Calculations on the (100) surface plane of orthorhombic In4GaN5 in Imm2 (3.4 Å film) with HSE yield an ionization potential of 5.84 eV.